Simulation summary

Ni5AlSe2 in I4/mmm, two-dimensional structure, 1L by r2SCAN+D3(BJ) => ⟨dNN⟩ 2.353 angstrom, thickness d from the bottommost to the topmost atom 6.511 angstrom, cell parameter a 3.524 angstrom
FePd3(11-20) slab in R-3m, t_film = 8.2 Å by r2SCAN => ⟨dNN⟩ 2.563 angstrom, extent of the slab's atomic coordinates along the surface normal 6.779 angstrom, shortest nearest-neighbor distance 2.465 angstrom
K2PbSSe(010) slab in P21/m, t_film = 4.3 Å by HSE06 => ⟨dNN⟩ 2.787 angstrom, extent of the slab's atomic coordinates along the surface normal 3.623 angstrom, shortest nearest-neighbor distance 2.528 angstrom
V2NiSi2(001) slab in C2/m, t_film = 22.8 Å by r2SCAN => ⟨dNN⟩ 2.303 angstrom, extent of the slab's atomic coordinates along the surface normal 21.55 angstrom, shortest nearest-neighbor distance 2.155 angstrom